First-principles data

With DFT-r2SCAN, we obtain for Be3CdTe4 [P-43m] (remark: without LO-TO splitting) a maximum zone-center phonon frequency (no LO-TO splitting) of 469 cm^-1.

Calculations on Zn5Se4Te [Imm2] with DFT-PBEsol (remark: doubtful) yield a static dielectric constant κ of 10.7.

With DFT-r2SCAN, we obtain for Ta2Nb3Ge [R-3m] a theoretical band gap of 0.00 eV.

With DFT-HSE06, we obtain for ordered Hg0.25Zn0.75S [Cm] a lowest ω_opt(Γ) (< 0 if imaginary) of 37.15 cm^-1.

With SevenNet-l3i5 (machine-learned potential), we obtain for GaAlB3N5 [R3m] (+1.5% biaxial strain in the (0001) plane) an energy difference ΔE with respect to the unstrained lattice of 6.602 meV per atom and an average in-plane stress (σxx + σyy)/2 (tensile > 0) of 8.588 GPa.

With r2SCAN+D3(BJ)-ATM, we obtain for NaHfZrN3 [C2/m] a direction-averaged optical dielectric constant of 7.041 and a mean long-wavelength refractive index of 2.653.

Calculations on TiNiCuAl [F-43m] (at 12 GPa) with PBEsol+DMFT yield a maximum long-time d-shell magnetic moment in the paramagnetic phase of 0.106 Bohr magnetons, a largest instantaneous d-electron local moment of 1.631 Bohr magnetons and a quasi-particle mass in units of the bare band mass of 1.170.

With DFT-r2SCAN, we obtain for Ti3VC3N [Amm2] a density of states within about 0.2 eV of the Fermi energy of 0.363 states/eV per atom.